1. ordered Hf0.5Ti0.5N in P-6m2, No. 187: optB88-vdW DOS within ~0.2 eV of EF 0.283 states/eV per atom, Fermi-surface average of vF 4.719 10⁵ m/s
2. MoS6W2, two-dimensional crystal, biaxial strain ε∥ = -0.5%: PBE electron affinity 4.00 eV
3. indium in I4/mmm, No. 139: WC+SOC DOS within ~0.2 eV of EF 0.429 states/eV per atom, Fermi-surface average of vF 15.37 10⁵ m/s
4. BaSrHfTiO6 in F-43m, -2.4% biaxial strain in the (001) plane: PET-MAD-S 1.6 (machine-learned potential) total energy per atom referenced to zero strain 18.85 meV/atom, average in-plane stress (tensile positive) -9.966 GPa
5. LaMg7 in P4/mmm, No. 123, (001) biaxial strain, ε = +2%: r2SCAN volume 25.6 Å3/atom
6. SbGa2P3 in I-4m2: PBEsol DOS within ~0.2 eV of EF 0.432 states/eV per atom
7. germanium phosphide, two-dimensional crystal, biaxial strain ε∥ = -1.2%: PBEsol total energy per atom referenced to zero strain 2.910 meV/atom, mean normal membrane stress (tension positive) -1.225 N/m
8. CaZrPt4 in F-43m: PBEsol E_form -0.80 eV atom⁻¹
9. BMg6Si2 in P-62m, No. 189: SevenNet-l3i5 (machine-learned potential) G_VRH 26.40 GPa, E_Hill 69.23 GPa, elastic stiffness constant C11 103.7 GPa, elastic stiffness constant C12 46.00 GPa, elastic stiffness constant C13 44.67 GPa, elastic stiffness constant C33 77.95 GPa
10. CsCl-type PdLi in Pm-3m, +1% biaxial strain in the (001) plane: PET-OMAD-S (machine-learned potential) (remark: without LO-TO splitting) highest optical phonon frequency at Γ 387 cm^-1
11. C2Ge2Si3Sn in Cm, No. 8: PET-MAD-S 1.6 (machine-learned potential) (remark: doubtful: it relaxed to a cell whose proportions differ from the given one's by over 8%) E_form 0.34 eV atom⁻¹
12. Cd2SeTe in P3m1: bond-order (force field) G_VRH 17.90 GPa, E_Hill 47.21 GPa, relative energy E_rel (reference: R3m structure) 0.24 meV/atom
13. S4WZr in P2/m, No. 10, pressure: 1 GPa: rev-vdW-DF2 lattice constant a 5.735 Å, b lattice parameter 3.381 Å, c-axis length 5.887 Å, crystal density 5.867 g/cm^3, mean nearest-neighbour distance 2.458 Å, shortest Zr–neighbor distance in the first coordination shell 2.535 Å
14. Si4TaTi2W in Pmm2, No. 25: PBEsol DOS within ~0.2 eV of EF 0.447 states/eV per atom
15. Co2CuNi in P4/mmm, No. 123: optB88-vdW E_form 0.12 eV atom⁻¹
16. rock salt lithium fluoride, uniaxial [001] strain of +1.6%: PBEsol total energy per atom referenced to zero strain 0.564 meV/atom, uniaxial stress (tension positive) 1.508 GPa